Computed values

When neutral H at an interstitial site (Hᵢ) in CaMnOS (space group Cmc2₁) (32-atom cell, from the pure elements) is calculated with HSE (remark: not the ground state), the defect formation enthalpy ΔHf is 1.0 eV.

When a neutral Ag-on-Hf antisite (Ag_Hf) in HfAg₃S₄ (space group P4̄3m) (32-atom cell, from the pure elements) is calculated with vdW-DF2 (remark: doubtful: it includes the strain energy of another functional's geometry), the defect formation enthalpy ΔHf is 6.4 eV.

We ran GGA-PBEsol on a neutral Pt vacancy (V_Pt) (7-fold site) in Ba₃Pt₇Cu₂ (space group R3̄m) (36-atom cell, from the pure elements) and found that its defect formation enthalpy ΔHf is 1.8 eV.

We ran r2SCAN+D3(BJ) on a neutral P self-interstitial (Pᵢ) in AlPS₄ (aluminum thiophosphate) (space group C2/m) (48-atom cell, from the pure elements) and found that its defect formation enthalpy ΔHf is 2.5 eV.

When a neutral Hf self-interstitial (Hfᵢ) in Hf₅Ga₂Sb (space group Fmmm) (32-atom cell, from the pure elements) is calculated with PET-MAD-S 1.6 (machine-learned potential), the defect formation enthalpy ΔHf is 4.4 eV.

We ran GGA-PBEsol on a neutral Ge self-interstitial (Geᵢ) in CaMgGe (space group P4/nmm) (48-atom cell, from the pure elements) and found that its defect formation enthalpy ΔHf is 1.3 eV.

When a neutral V interstitial in V2CrGaO6 (space group R3) (40-atom cell, from the pure elements) is calculated with r2SCAN+rVV10 (remark: doubtful: it includes the strain energy of another functional's geometry), the defect formation enthalpy ΔHf is 0.9 eV.

We ran rev-vdW-DF2 on a neutral Al self-interstitial (Alᵢ) in La₂Ir₃CuAl₄ (space group C222) (30-atom cell, from the pure elements) (remark: doubtful: it includes the strain energy of another functional's geometry) and found that its defect formation enthalpy ΔHf is 1.6 eV.

When neutral He at an interstitial site (Heᵢ) in Sc₅Al₃ (space group P4/mmm) (32-atom cell, Sc-rich) is calculated with mBEEF (remark: doubtful: it includes the strain energy of another functional's geometry), the defect formation enthalpy ΔHf is 1.9 eV.

We ran PET-OMat-S (machine-learned potential) on a neutral C vacancy (V_C) (site 2 of 4) in W₃MoC₂ (space group P2/m) (36-atom cell, from the pure elements) and found that its defect formation enthalpy ΔHf is 0.6 eV.

We ran GGA-PBEsol on a neutral Pd-on-Ag antisite (Pd_Ag) in Zr₄PdAg (space group P4/mmm) (24-atom cell, from the pure elements) and found that its defect formation enthalpy ΔHf is -1.0 eV.

We ran PET-OMAD-S (machine-learned potential) on a neutral Ru vacancy (V_Ru) (5-fold site) in LaRu₂Sb₂ (space group P4/nmm) (30-atom cell, from the pure elements) and found that its defect formation enthalpy ΔHf is -0.4 eV.